First-principles data

Compound; Case; Theory; Remark; log10 k_fwd (s⁻¹) at 200 °C; log10 k_fwd (s⁻¹) at 300 °C; log10 k_fwd (s⁻¹) at 400 °C
bond-breaking step H2O* → OH* + hydrogen adatom on ruthenium (0001) with a preadsorbed CH2CHCH2 density of 2.9 nm⁻²; periodic surface cell of 1.02 square nanometres; harmonic transition-state theory on RPBE//rev-vdW-DF2; the reactant is unbound in this method, so this means little; 7.1; 8.1; 8.7
the reaction Ni(CH2CCH2)(Cp)* → Ni(Cp)* + CH2CCH2* on Ni-terminated δ-Ni2Si(100) (axes b < a < c); -; harmonic transition-state theory on optB88-vdW//rev-vdW-DF2; "the same calculation in rev-vdW-DF2 missed its lab check on barriers; an adsorbate's ring lies on the surface, and has nearly left its metal"; 8.9; 9.6; 10.1